crystal & symmetry & case & functional & result \\
\hline
GaAlAu₆Sr₄ & No. 42 & - & HSE12s & density of states N(E) averaged over approximately E_F ± 0.4 eV 0.473 states/eV per atom \\
CoSnF6 & R-3 & (10-10) surface, 6.0 Å film & r²SCAN & largest local spin magnetic moment μ_spin 2.677 μB \\
TaPd6Te & P4/mmm & Pt substituting for Pd (next to 8 Pd and 4 Ta), 1 in 24 & r²SCAN & ΔE_sub -0.33 eV \\
ordered ZnS₀.₂₅Se₀.₇₅ & No. 8 & - & HSE06 & median ħω of optical transitions 6.874 eV \\
CsMnInCl6 & P312 & (11-20) surface, 9.8 Å film & GGA-PBEsol & ionization potential (IP) 5.64 eV \\
SnSi2Ge3 & Cc & neutral Sn interstitial, 36-atom cell & HSE06 & computed width of the largest electronic gap close to E_F 0.466 eV; computed electronic gap between occupied and empty levels 0.000 eV \\
GaCuBe₂Te₄ & No. 121 & Se replacing Te, 1 in every 16 substituted & r²SCAN & lattice parameter a 5.821 Å; c-axis lattice parameter 11.62 Å; average distance from the impurity site to the 4 nearest atoms 2.385 Å; relative variation of the volume per atom -1.394 % \\
BiSn₂Au₆ & No. 15 & Mn replacing Bi, 1 in every 4 substituted & GGA-PBEsol & ΔE_sub 0.64 eV \\